Formula & Symmetry & System & Functional & Remark & Relative energy vs. the Cm ordering with 42% heteroatomic pairs [meV atom⁻¹] \\
\hline
Nb3AsP2 & #8 & Cm ordering, 25% unlike pairs & DFT-LDA & doubtful: it includes the strain energy of another functional's geometry & -4.248 \\
AlGa3As4 & #6 & - & PET-OMAD-S (machine-learned potential) & - & 0.024 \\
In3AlSb4 & #8 & Cm ordering, 33% unlike pairs & optB88-vdW & doubtful: it includes the strain energy of another functional's geometry & 0.454 \\
SnSi3Ge4 & #6 & - & PW91 & doubtful: it includes the strain energy of another functional's geometry & -5.608 \\
BeZn3Te4 & Cc & - & DFT-LDA & doubtful: it includes the strain energy of another functional's geometry & 0.088 \\
In4AsP3 & #9 & - & PBE0 & doubtful: it includes the strain energy of another functional's geometry & -0.467 \\
GaAl3As4 & #6 & - & GGA-PBEsol & - & -0.003 \\
Al4PAs3 & #38 & - & DFT-LDA & - & 1.503 \\
AlGa3N4 & Cc & - & GGA-PBEsol & - & -0.622 \\
Ga3AlSb4 & #6 & - & PET-OMAD-S (machine-learned potential) & - & -0.013 \\
In3AlAs4 & #9 & - & LAK & doubtful: it includes the strain energy of another functional's geometry & -0.180 \\
In3GaN4 & #9 & - & r²SCAN & - & -7.543 \\
Zn4SSe3 & #6 & - & r²SCAN & - & 1.996 \\
ScAl3N4 & Cm & Cm order with 46% unlike pairs & GGA-PBE & - & -10.12 \\